Simulation summary

Compound  Space group  Case  Functional  Result
Ba2Ge  Fm-3m  (331) face  r²SCAN  surface energy γ 0.44 J/m2
Bi2MgO2F4  P21/c  -  HSE  theoretical E_gap 4.44 eV